Simulation summary

Formula & Case & Functional & Remark & Result \\
\hline
slab model of the antipolar orthorhombic Pbca Hf0.5Zr0.5O2 (011) surface (free-standing, 8 cation layers) & indices defined for lattice constants 10.0, 5.2, 5.1 Å, hafnium and zirconium occupying alternate planes, nothing adsorbed & r2SCAN+rVV10 & not checked against measurements & mean bond length of O bound to 2 cations (at the face with the higher vacuum level) 2.01 Å; mean Bader charge of O bound to 2 cations (at the face with the higher vacuum level) -1.26 e; mean bond length of O bound to 3 cations (at the face with the higher vacuum level) 2.14 Å; mean Bader charge of O bound to 3 cations (at the face with the higher vacuum level) -1.32 e \\
free-standing (100) slab of monoclinic (P21/c) ZrO2 with 6 cation layers & 1 O adsorbed as peroxide per 28 Å² cell on each surface & r2SCAN+rVV10 & not checked against measurements & mean bond length of O bound to 2 cations (at the surface) 1.96 Å; mean Bader charge of O bound to 2 cations (at the surface) -1.19 e; mean bond length of O bound to 4 cations (at the surface) 2.24 Å; mean Bader charge of O bound to 4 cations (at the surface) -1.37 e; mean bond length of peroxide O bound to 2 cations (at the surface) 2.19 Å; mean Bader charge of peroxide O bound to 2 cations (at the surface) -0.65 e \\
polar o-phase (Pca21) HfO2 (011) film with 12 layers of metal ions and vacuum on both sides & P_s along c, 1 × (OH⁻ on the + face, H⁺ on the − face) adsorbed per cell of area 37 Å² & r2SCAN+rVV10 & not checked against measurements & mean bond length of O bound to 2 cations (at the polarization's positive face) 1.98 Å; mean Bader charge of O bound to 2 cations (at the polarization's positive face) -1.26 e; mean bond length of O bound to 3 cations (at the polarization's positive face) 2.09 Å; mean Bader charge of O bound to 3 cations (at the polarization's positive face) -1.29 e; mean bond length of OH bound to 1 cation (at the polarization's positive face) 1.93 Å; mean Bader charge of OH bound to 1 cation (at the polarization's positive face) -0.63 e \\